Simulation summary

1. contact with 2 atomic layers of MgS sandwiched between Ti and GaP(110): PBEsol line-up and work functions (HSE06 valence edge cancels) pinning slope S 0.27